Computed values

In the lab, BaN2 (C2/c) shows a formation enthalpy of -172 kJ/mol. At the PBEsol level, BaN₂ [No. 15] shows a heat of formation of -0.67 eV/atom.